Simulation summary

1. transgranular (lattice) diffusion of Hf in fcc Ir: PBEsol (remark: the same calculation in r2SCAN missed its lab check) diffusion barrier of the Hf_IrV_Ir pair 2.78 eV